rhombohedral Sn₃Si₃C₈ [R3m, no. 160] | MACE-MPA-0 (machine-learned potential) | isotropic shear modulus μ (Hill approximation): 66.97 GPa | Young's modulus (Voigt–Reuss–Hill average): 177.8 GPa | stiffness matrix element C11: 240.4 GPa | stiffness matrix element C12: 137.8 GPa | stiffness matrix element C13: 104.3 GPa | stiffness matrix element C33: 390.9 GPa
monoclinic NiCoZr₂Si₂ [C2/m, no. 12], -0.75% uniaxial deformation along [100] | PET-OMat-S (machine-learned potential) | volume per atom: 14.9 Å^3/atom
tetragonal Ir₅Ta₄Sb₅ [I4̄, no. 82] | MACE-MPA-0+D3(BJ) (machine-learned potential) (remark: without LO-TO splitting) | top zone-centre optical mode: 185 cm-1
Ca3Mn2CoRu3P6 [F222] | r2SCAN | mean density of states in a window of roughly ±0.4 eV centred on E_F: 0.516 states/eV per atom
tetragonal Al₂BP₂As [I4̄m2, no. 119] | PET-OMat-S (machine-learned potential) | stiffness matrix element C44: 59.60 GPa | isotropic Poisson ratio (VRH): 0.262 | empirical Vickers hardness estimate: 7.917 GPa | longitudinal wave velocity of the polycrystalline aggregate: 7.309 km s⁻¹ | transverse sound velocity v_t of the polycrystalline aggregate: 4.152 km s⁻¹ | Debye temperature derived from elastic moduli: 521.0 K
cubic AuRh₇ [Fm3̄m, no. 225] | HSE12s | calculated electronic band gap: 0.00 eV
monoclinic SnHgCs₂S₄ [C2, no. 5] | rSCAN | orientationally averaged effective hole mass (harmonic average): 2.434 mₑ
tetragonal Al₂TeS [P4/mmm, no. 123] | LDA (remark: without LO-TO splitting) | top zone-centre optical mode: 296 cm-1
orthorhombic TiHfO₄ [Cmmm, no. 65] | HSE06 | volume per atom: 11.3 Å^3/atom
rhombohedral Ga₅P₂As₂Sb [R3m, no. 160] | PET-OMAD-S (machine-learned potential) | minimum optical phonon frequency ω_min at the Γ point (imaginary modes negative): 37.57 cm-1
C10H4Bi2S2 [P21/c], +2% biaxial strain in the (001) plane | HSE06+D3(BJ) (remark: doubtful) | calculated E_g^dir: 0.731 eV
FeCoMn2 [Pmmm], on the lattice of FeCoPt2 | r2SCAN | mean density of states in a window of roughly ±0.2 eV centred on E_F: 0.709 states/eV per atom | average Fermi velocity: 3.951 10⁵ m/s | degree of spin polarisation around E_F: -58.36 % | maximum local spin moment: 3.670 Bohr magnetons